First-principles data

Within optB86b-vdW on r2SCAN geometries, vacancy-mediated migration of Ag in tungsten carbide (space group P-6m2, No. 187) (on C's site, paired with a vacancy of C) (remark: not checked against measurements; the host rearranges differently round the pair and the lone vacancy) is found to have an Eb(solute–vacancy), with Eb > 0 for attraction of 0.75 eV.